{"formula": "orthorhombic AcTh₂P₃", "sg": "#71", "xc": "DFT (r2SCAN)", "B_0 [GPa]": 99}
{"formula": "tetragonal Nb₃Ir₃Pt₂", "sg": "#86", "xc": "DFT (r2SCAN)", "B_0 [GPa]": 288}
{"formula": "orthorhombic MoO₃", "sg": "#19", "xc": "r2SCAN+U", "B_0 [GPa]": 74}
{"formula": "trigonal MgZnGeSeBrCl₃", "sg": "#156", "xc": "DFT (r2SCAN)", "B_0 [GPa]": 16}
{"formula": "Sr8NiFe6RhO24", "sg": "P4/mmm", "xc": "DFT (r2SCAN)", "B_0 [GPa]": 163}
{"formula": "MgCuZn", "sg": "Imma", "xc": "DFT (r2SCAN)", "B_0 [GPa]": 93, "lab value": "MgCuZn (phase not stated): bulk modulus 58 GPa"}
{"formula": "hexagonal Zr₅NiSb₃", "sg": "#193", "xc": "DFT (r2SCAN)", "B_0 [GPa]": 124}
{"formula": "orthorhombic CaNiAs", "sg": "#62", "xc": "DFT (r2SCAN)", "B_0 [GPa]": 88}
{"formula": "orthorhombic CuNb₂O₆", "sg": "#23", "xc": "r2SCAN+U", "B_0 [GPa]": 170}
{"formula": "trigonal Ta₁₃VB₄C₁₂", "sg": "#164", "xc": "DFT (r2SCAN)", "B_0 [GPa]": 333}
{"formula": "fluorite CdF₂", "sg": "#225", "xc": "DFT (r2SCAN)", "B_0 [GPa]": 113, "lab value": "bulk modulus 106 GPa"}
{"formula": "cubic KSbF₆", "xc": "DFT (r2SCAN)", "B_0 [GPa]": 20}